r2SCAN gives BaFeRuAs₂ (space group I4̄m2, #119) a DOS at E_F of 0.21 per eV per atom.